compound & space group & functional & result \\
\hline
Hf4Mo & #166 & DFT-HSE06 & calculated band gap 0.00 eV \\
KCO2H & #63 & DFT-PBEsol & CBM effective mass 2.02 m_e \\